DFT results

Mg₂Nb₂Ag₅In [No. 99] was studied in DFT-PBEsol, where its mass per unit volume equals 8.26 g/cc and its total DOS at the Fermi energy equals 0.51 per eV per atom. Pd₂AgHg [No. 123] was studied in DFT-r2SCAN, where its mass per unit volume equals 12.88 g/cc, its signed distance to the hull of all other phases (positive above) equals 29 meV atom⁻¹, its cohesive energy equals 3.04 eV per atom and its total DOS at the Fermi energy equals 0.22 per eV per atom.